Computed values

compound & space group & system & method & remark & result \\
\hline
HgSe & No. 62 & two-dimensional (2D) nanosheet, layer count 3 & HLE16 & - & electron affinity (EA) 5.4 eV \\
La2Y3LuO9 & P3m1 & neutral La vacancy (site 1 of 2), 45-atom cell, from the pure elements & r2SCAN+D3(BJ) & doubtful: it includes the strain energy of another functional's geometry & E$_f$ 13.9 eV \\
Pt$_7$Ag$_5$ & No. 10 & neutral Pt monovacancy (next to 7 Ag and 5 Pt), 24-atom simulation cell & r2SCAN+SOC & - & density of states within about 0.4 eV of the Fermi energy 0.748 states/eV per atom \\
CaCo$_4$P$_2$ & No. 136 & - & LDA & - & density of states within about 0.4 eV of the Fermi energy 1.002 states/eV per atom \\
SnZn$_3$S$_4$ & No. 215 & - & PBEsol & doubtful: the gap is so narrow that the bands may be inverted & harmonic mean of the directional hole effective masses 0.753 m_e \\
TiW & No. 67 & - & r2SCAN & - & E$_{form}$ 0.0 eV atom⁻¹ \\
Na$_3$InP$_2$O$_8$ & No. 12 & N incorporated on the O sublattice (site 3 of 3), substituted fraction x = 1/24 & r2SCAN+D3(BJ)-ATM & - & calculated gap between the highest occupied and lowest unoccupied levels 1.577 eV \\
Y$_3$Ni$_8$Ga & No. 8 & - & r2SCAN & - & density of states within about 0.4 eV of the Fermi energy 0.742 states/eV per atom \\
Mg$_2$RhAl$_3$ & No. 194 & (10-10) face, slab thickness = 9.1 Å & HSE06 & - & work function φ 3.9 eV \\
LaRhNiSnAs & No. 129 & neutral As monovacancy, 30-atom supercell, elemental reference states & PET-MAD-S 1.6 (machine-learned potential) & - & E$_f$ 3.7 eV \\
BaZnO$_2$ & No. 62 & (1 0 0) face, slab thickness = 14.9 Å & HSE06 & - & ionization energy 3.7 eV \\
WMo14Al & P4/mmm & neutral Mo vacancy (site 2 of 5), 32-atom cell & HISS & - & density of states within about 0.4 eV of the Fermi energy 0.507 states/eV per atom \\
Y$_5$Ru$_4$Ni & No. 123 & (1 0 1) face, slab thickness = 6.6 Å & r2SCAN & - & work function φ 3.4 eV \\
RuIrO4 & I41md & - & LDA & - & K$_0$ 322 GPa \\
NaBaHfNbO6 & F-43m & Ta substituting for Nb, 1 in 4 & PBEsol & doubtful & substitution energy -0.6 eV \\
Zr$_3$TiSe$_{12}$ & No. 8 & - & r2SCAN+D3(BJ) & - & E$_{form}$ -1.2 eV atom⁻¹ \\
RbSnCl$_2$I & No. 2 & (1 1 0) face, slab thickness = 4.6 Å & r2SCAN+SOC & doubtful: it includes the strain energy of another functional's geometry & γ$_{surf}$ 0.1 J/m² \\
Hf$_2$N$_2$Se & No. 71 & (1 0 0) face, slab thickness = 12.4 Å & HSE06 & - & calculated smallest valence-to-conduction band gap at the same k-point 1.395 eV \\
HgSnBi$_2$ & No. 225 & (1 1 0) face, slab thickness = 10.8 Å & PET-OMAD-S (machine-learned potential) & - & γ$_{surf}$ 0.3 J/m² \\
SrPtZn & No. 129 & (1 0 0) face, slab thickness = 4.3 Å & PBEsol & - & density of states within about 0.2 eV of the Fermi energy 0.324 states/eV per atom \\
TiMo$_2$SiC$_4$ & No. 156 & (11-20) face, slab thickness = 6.6 Å & HSE06 & doubtful: this k-mesh is coarse for a metal & ionization energy 4.4 eV \\
Sc$_2$IrPtIn$_4$ & No. 38 & neutral Ir-on-In antisite (12-fold site), 24-atom simulation cell & r2SCAN & - & density of states within about 0.4 eV of the Fermi energy 0.462 states/eV per atom \\
Y$_4$SiGeS$_2$ & No. 119 & (1 0 0) face, slab thickness = 8.5 Å & r2SCAN+SOC & doubtful: it includes the strain energy of another functional's geometry & γ$_{surf}$ 0.8 J/m² \\
RbMg$_4$Sb$_3$ & No. 166 & In incorporated on the Mg sublattice (4-fold site), substituted fraction x = 1/16 & PBEsol & doubtful & total spin moment m$_s$ of the cell 0.338 Bohr magnetons; largest local spin magnetic moment μ$_{spin}$ 0.052 Bohr magnetons \\